First-principles data

crystal; system; method; remark; ZPE-uncorrected reaction energy (electronic energies only) [eV]; ΔG_rxn (200 °C, each gas at 1 bar) [eV]; ΔG_rxn (300 °C, each gas at 1 bar) [eV]; ΔG_rxn (400 °C, each gas at 1 bar) [eV]
the reaction Ru(C2H5)Cp(CO)2(g) + 16 O3(g) → Ru(s) + 9 CO2(g) + 5 H2(g) + 16 O2(g); -; RPBE//rev-vdW-DF2; this method missed its lab check, putting depositions too far uphill; -55.39; -64.20; -65.91; -67.60
the reaction MoHCp(CO)3(g) + 1/12 (CH3)3CNH2(g) → Mo(s) + 5/3 CH2CHCCH(g) + 1/12 CH3CN(g) + 3/2 CO2(g); -; r2SCAN+rVV10//rev-vdW-DF2; this method missed its lab check, putting depositions too far uphill; 3.37; 1.63; 1.28; 0.93
reaction Cu(hfac)(vtms)(g) + 3 Al(CH3)3(g) → CuAl2(s) + Al(hfac)(CH3)2(g) + vtms(g) + 7/3 CH3CCH(g) + 35/6 H2(g); hfac: hexafluoroacetylacetonate, vtms: vinyltrimethylsilane, SiC5H12; r2SCAN+rVV10//rev-vdW-DF2; this method missed its lab check, putting depositions too far uphill; 4.78; 0.64; -0.02; -0.69
the reaction NiCl2(g) + H2(g) → Ni(s) + 2 HCl(g); -; rev-vdW-DF2; this method missed its lab check, putting depositions too far uphill; -1.43; -1.29; -1.26; -1.24
reaction Rh(CH2CHCHCH2)Cp(g) + 1/2 CH3CH(CH3)OH(g) → Rh(s) + CpH(g) + 1/2 CH3C(CH2)OH(g) + CH2CHCHCH2(g); -; RPBE//rev-vdW-DF2; this method missed its lab check, putting depositions too far uphill; 0.36; -0.60; -0.79; -0.97
reaction Ir(C2H4)2Cp(g) + 37/2 O3(g) → Ir(s) + C2H4(g) + 7 CO2(g) + 37/2 O2(g) + 9/2 H2O(g); -; r2SCAN+rVV10//rev-vdW-DF2; this method missed its lab check, putting depositions too far uphill; -72.39; -80.04; -81.70; -83.32
reaction Ru(chd)(CO)3(g) → Ru(s) + 11/2 C(s) + 3/2 CO2(g) + 2 CH4(g); chd: 1,3-cyclohexadiene; RPBE//rev-vdW-DF2; this method missed its lab check, putting depositions too far uphill; -2.92; -4.29; -4.55; -4.81
the reaction MoCl4(g) + 6 SiH2I2(g) → MoSi2(s) + SiCl4(g) + 3 SiI4(g) + 6 H2(g); -; optB88-vdW//rev-vdW-DF2; this method missed its lab check, putting depositions too far uphill; -3.85; -4.65; -4.78; -4.92